tetragonal Co5GeSi4(110) surface (space group #83), 13.6 Å thick film
functional: DFT (r2SCAN)
mean NN distance: 2.290 Å
slab thickness between the outermost nuclei: 13.19 Å
min. internuclear distance: 2.245 Å

IrTe5, film, in (010) orientation,, approximately 8 Å thick, with S on the outermost Te sites
functional: DFT (PBEsol)
mean NN distance: 2.530 Å
vertical height h between the lowest and highest atoms: 5.799 Å
first-neighbor distance from a substitutional site to the film's host atoms: 2.222 Å